AuSn in Fddd by r2SCAN meta-GGA → density of states at the Fermi energy including spin-orbit interaction 0.47 per eV per atom
Ti4InC2Sb in P-6m2 by r2SCAN meta-GGA → plasma energy 3.82 eV, rms Fermi velocity ⟨v_F²⟩^(1/2) 4.80 ×10⁵ m/s, ρλ 16.5 ×10⁻¹⁶ Ω m², minimum plasma frequency 1.85 eV, highest plasma frequency ωp in any direction 4.49 eV, ρλ along the most favorable axis 12.0 ×10⁻¹⁶ Ω m²
Pd6GaSn in P4/mmm by r2SCAN meta-GGA → imaginary part of the interband dielectric function at 3 eV 13, imaginary part of the interband dielectric function at 5 eV 5.0
Gd2Hf2O7 in C2/m by r2SCAN meta-GGA → size of the Hf NMR quadrupolar coupling CQ 641 MHz, position of the highest-frequency peak in the hafnium NQR spectrum 129 MHz
Ca3Pd in Pnma by r2SCAN meta-GGA → imaginary part of the interband dielectric function at 0.5 eV 81, imaginary part of the interband dielectric function at 0.75 eV 46, imaginary part of the interband dielectric function at 1 eV 29, imaginary part of the interband dielectric function at 1.25 eV 19, imaginary part of the interband dielectric function at 1.5 eV 13, imaginary part of the interband dielectric function at 2 eV 6.3
ZnSn2O5 in Cmcm by r2SCAN meta-GGA → occupation n_3d per Zn atom 10, occupied Zn 3d band centre relative to the VBM -4.30 eV, occupation n_5s per Sn atom 0.6, occupied Sn 5s band centre relative to the VBM -6.80 eV, occupation n_5p per Sn atom 0.9, occupied Sn 5p band centre relative to the VBM -4.14 eV
CoRh6Ir in P4/mmm by r2SCAN meta-GGA → density of states at the Fermi level 0.98 per eV per atom
AgCu2RuF8 in P-1 by r2SCAN meta-GGA → electron effective mass me* at 24° to [11−1] 1.3 m₀, electron effective mass me* at 16° to [1−10] 3.6 m₀, electron effective mass me* at 10° to [011] 7.5 m₀
ordered Hf0.75Ti0.25Pd3 in P4/mmm by r2SCAN meta-GGA → density of states at the Fermi energy including spin-orbit interaction 0.15 per eV per atom
La2Y3Rh2 in C2/m by r2SCAN meta-GGA → (ρλ)_max (worst transport axis) 24.1 ×10⁻¹⁶ Ω m², degree of transport spin polarisation -2 %
YMgO(BO3) in Pnma by r2SCAN meta-GGA → average QTAIM atomic volume of Mg 5.1 Å³, average QTAIM atomic volume of Y 12.0 Å³, average QTAIM atomic volume of B 1.7 Å³, average QTAIM atomic volume of O 15.4 Å³
Co2Ni in P-3m1 by r2SCAN meta-GGA → local magnetic moment on Co 1.92 Bohr magnetons, local magnetic moment on Ni 0.77 Bohr magnetons